Computed values

Sc<sub>6</sub>MoAs<sub>2</sub>(10-10) slab (P-62m), slab thickness = 18.8 Å by WC → theoretical VBM–CBM gap 0.00 eV
Pt<sub>2</sub>ZnGa<sub>2</sub>, (100) thin film, about 14 Å thick, orientation given in the ordered crystal's axes, with aluminum in place of the outermost gallium by HISS → theoretical VBM–CBM gap 0.00 eV
CsHS (I4/m), (101) surface, 12.0 Å film by HSE06 → theoretical VBM–CBM gap 4.13 eV
Rh<sub>3</sub>Ni<sub>4</sub>, (001) thin film, roughly 12 Å in thickness, corresponding to a {100} face of the cubic parent by HISS → theoretical VBM–CBM gap 0.00 eV
V<sub>11</sub>Pt(001) slab (Immm), slab thickness = 6.2 Å by HSEsol → theoretical VBM–CBM gap 0.00 eV
HfAuIn (I4/mmm) by HSE06 → theoretical VBM–CBM gap 0.00 eV
Ba<sub>3</sub>Y<sub>2</sub>O<sub>6</sub>(101) slab (I4/mmm), slab thickness = 4.3 Å by HSE06 → theoretical VBM–CBM gap 3.49 eV
Ba<sub>2</sub>Cu<sub>6</sub>P<sub>3</sub> (P-62m) by r²SCAN+SOC → theoretical VBM–CBM gap 0.00 eV
Ag3PSe4 (Pmn21), (100) surface, 15.7 Å film by HSE06 → theoretical VBM–CBM gap 1.92 eV
Ca<sub>4</sub>SnP(101) slab (P4/mmm), slab thickness = 4.1 Å by PBEsol → theoretical VBM–CBM gap 0.00 eV
Co<sub>2</sub>Pt<sub>2</sub>Cu<sub>3</sub> (C2/m) by HISS → theoretical VBM–CBM gap 0.00 eV
TiVGe(001) slab (I4/mmm), slab thickness = 13.8 Å by optB88-vdW → theoretical VBM–CBM gap 0.00 eV
Mg<sub>3</sub>RhAg<sub>2</sub>, (101) thin film, about 9 Å thick, orientation given in the ordered crystal's axes, with zinc in place of the outermost silver by HSE06 → theoretical VBM–CBM gap 0.00 eV
Ba<sub>2</sub>SnBi<sub>2</sub> (Immm) by HSE06 → theoretical VBM–CBM gap 0.00 eV
Zr<sub>4</sub>Ag(101) slab (I4/m), slab thickness = 3.6 Å by PBEsol → theoretical VBM–CBM gap 0.00 eV
BaSrCrO<sub>4</sub>(100) slab (P2<sub>1</sub>/m), slab thickness = 11.1 Å by HSE06 → theoretical VBM–CBM gap 2.59 eV
GaSiO<sub>3</sub> (P-31m) by r²SCAN → theoretical VBM–CBM gap 4.53 eV
Pr<sub>2</sub>CuO<sub>4</sub> (I4/mmm) by PBEsol+DMFT (remark: 4f levels left out) → theoretical VBM–CBM gap 0.00 eV
Cr<sub>4</sub>AlTe<sub>8</sub>(001) slab (F-43m), slab thickness = 5.5 Å by HISS → theoretical VBM–CBM gap 0.00 eV
K<sub>5</sub>CuSb<sub>2</sub> (R-3m) by HSE06 → theoretical VBM–CBM gap 1.52 eV
Y<sub>2</sub>NBi(100) slab (P4/nmm), slab thickness = 9.0 Å by HSE06 → theoretical VBM–CBM gap 0.70 eV
MnFe<sub>3</sub>CoNi(110) slab (P4mm), slab thickness = 3.5 Å by HSE06 → theoretical VBM–CBM gap 0.00 eV
Rb<sub>2</sub>AgBiCl<sub>6</sub>(100) slab (I4/m), slab thickness = 14.6 Å by HSE06 → theoretical VBM–CBM gap 3.29 eV
Cu<sub>2</sub>Au<sub>6</sub>In (Immm) by SOGGA → theoretical VBM–CBM gap 0.00 eV
PdNiIn<sub>2</sub>Bi (P3m1) by HSE03 → theoretical VBM–CBM gap 0.00 eV
MgHg<sub>2</sub>Se<sub>3</sub> (Imm2) by BEEF-vdW → theoretical VBM–CBM gap 0.22 eV
PtCu<sub>4</sub>Ga(11-20) slab (P-3m1), slab thickness = 4.1 Å by SG4 → theoretical VBM–CBM gap 0.00 eV
LaFePtB<sub>2</sub> (F222) by r²SCAN+rVV10 → theoretical VBM–CBM gap 0.00 eV
RbLiSnBr<sub>6</sub> (P312) by SCAN → theoretical VBM–CBM gap 2.41 eV
Zr5Ru (C2/m) by HSE06 → theoretical VBM–CBM gap 0.00 eV
CaRu2BSnSi (P4mm) by LDA → theoretical VBM–CBM gap 0.00 eV
Ga<sub>6</sub>Al<sub>4</sub>AsN<sub>3</sub>P<sub>6</sub> (C2) by r²SCAN → theoretical VBM–CBM gap 0.97 eV